{"formula": "Si", "sg": "Fd-3m", "case": "interstitial Ca at the Frank partial of interstitial type, Burgers vector 1/3⟨111⟩, line along ⟨110⟩, fault plane (111), core structure: 5/7 ring, with every atom fourfold, one defect per 15.4 Å of line", "xc": "dielectric-dependent r2SCAN hybrid on r2SCAN geometries", "remark": "the same calculation in r2SCAN missed its lab check", "dislocation binding energy of the defect with charge +2, positive if attractive [eV]": 1.94}
{"formula": "Ta", "sg": "Im-3m", "case": "substitutional Ga (Ta site) at the 1/2⟨111⟩ dislocation of edge character, b = 1/2⟨111⟩, line direction ⟨112⟩, slip plane (110), defect spacing of 8.0 Å along the line", "xc": "r2SCAN on PBEsol geometries", "remark": "this method missed its lab check", "defect–dislocation binding energy, positive for attraction [eV]": 0.63}